Rb4K2Fe2O5 [Cm]; r2SCANh; theoretical max. energy gap near EF 2.563 eV; theoretical HOMO-LUMO energy gap ΔEHL 2.563 eV; maximum local spin moment 3.359 μB